rhombohedral HfSi5C6 (space group R3, rhombohedral) (under biaxial strain of +1.5% in the (0001) plane) was studied in GW (G₀W₀@PBE), where its computed E_g^dir equals 2.880 eV.
Within HSE06, tetragonal Cs2Na2SeTe (space group P4mm, tetragonal) is found to have a computed E_g^dir of 2.893 eV.
Within TPSSh, trigonal ZrTiSnS6 (space group P3m1, trigonal) (ε_[11-20] = +1%, uniaxial) is found to have a computed E_g^dir of 1.137 eV.
B3NP2 (space group Imm2) (+3.6% uniaxial strain along [001]) was studied in HSE06, where its computed E_g^dir equals 2.016 eV.